Simulation summary

formula & symmetry & system & functional & remark & result \\
\hline
NiGa₅ & #140 & - & GGA-PBEsol & doubtful & DOS near EF (about ±0.4 eV) 0.258 states/eV per atom \\
inverse Heusler Fe₂CoSi & - & nickel substituting for cobalt, on 1 of 8 sublattice sites & HSE06 hybrid DFT & doubtful: the cells may be in different spin or electronic states, so their differences needn't come from the stated change & DOS near EF (about ±0.4 eV) 0.278 states/eV per atom; degree of spin polarisation around EF -11.41 %; total magnetic moment per cell 50.48 μB \\
Y₅Ge₂O₁₂ & #12 & zirconium substituting for yttrium (site 2 of 3), on 1 of 10 sublattice sites & r2SCAN meta-GGA & - & DOS near EF (about ±0.4 eV) 0.568 states/eV per atom \\
Y₈InGa₃O₂ & #6 & - & GGA-PBEsol & - & DOS near EF (about ±0.4 eV) 0.663 states/eV per atom; energy of mixing ΔE_mix (reference states: Y₄In₂O and Y₄Ga₂O, both in space group P21/m) 12.69 meV per atom \\
Sr₂Pd₆BSi & #12 & neutral oxygen at an interstitial site, supercell size: 30 atoms & GGA-PBEsol & - & DOS near EF (about ±0.4 eV) 0.363 states/eV per atom \\
Nb₅Ni₄P₄ & #2 & - & GGA-PBEsol & - & DOS near EF (about ±0.4 eV) 0.495 states/eV per atom \\
zirconium tritelluride & #11 & bromine substituting for tellurium (site 3 of 3), on 1 of 24 sublattice sites & rMS-RPBEl & doubtful & DOS near EF (about ±0.4 eV) 0.262 states/eV per atom \\
NbCu2 & P63/mmc & neutral Cu vacancy (site 2 of 2), 36-atom cell & r²SCAN+SOC & - & DOS near EF (about ±0.4 eV) 1.080 states/eV per atom \\
1T-titanium disulfide & - & bromine substituting for sulfur, 25% Br doping & rVV10 & - & DOS near EF (about ±0.4 eV) 0.689 states/eV per atom \\
L12 Ni₃In & - & tungsten substituting for indium, on 1 of 8 sublattice sites & r²SCAN+rVV10 & - & DOS near EF (about ±0.4 eV) 0.708 states/eV per atom; degree of spin polarisation around EF -37.87 %; total magnetic moment per cell 4.396 μB; largest single-site spin moment (m_max) 0.232 μB \\
L12 NbRu3 & Pm-3m & In substituting for Nb, 1 in 8 & HSE06 hybrid DFT & - & DOS near EF (about ±0.4 eV) 0.867 states/eV per atom \\
Sc4ZrCu & P4/mmm & Pt substituting for Cu, 1 in 4 & r2SCAN meta-GGA & - & DOS near EF (about ±0.4 eV) 1.214 states/eV per atom \\